Calculated properties

HSE06 hybrid DFT predicts that the Sr_Zr–V_O center in monoclinic zirconia (charge -1, spin 1/2, on the O site with 3 Zr at a mean 2.09 Å, about C1 symmetry, nucleus: Zr with 7 O at 2.04 to 2.29 Å, 3.53 Å from the atom with the most spin) (remark: hardly checked against measurements for such a metal; much of the isotropic part may be the PAW potential's error; the isotropic part is numerically unsure by about 3 MHz; the orbital term is left out, and may be large; the isotropic part lacks core polarization) has a principal ⁹¹Zr hyperfine value (smallest in size) of -8.23 MHz, a principal ⁹¹Zr hyperfine value (middle in size) of -8.91 MHz and a principal ⁹¹Zr hyperfine value (largest in size) of -10.6 MHz.
HSE06 hybrid DFT gives Al on Hf's site next to Sc on Hf's site in HfZrO4 in Pc (polar orthorhombic phase, Hf and Zr in alternate (001) planes, charge -1, spin 1/2, about C1 symmetry, nucleus: Zr with 7 O at 2.02 to 2.33 Å, 2.33 Å from the atom with the most spin) (remark: this charge is never the stable one; the isotropic part is numerically unsure by about 3 MHz; the isotropic part lacks core polarization) a principal ⁹¹Zr hyperfine value (smallest in size) of 4.19 MHz, a principal ⁹¹Zr hyperfine value (middle in size) of 5.34 MHz and a principal ⁹¹Zr hyperfine value (largest in size) of 5.78 MHz.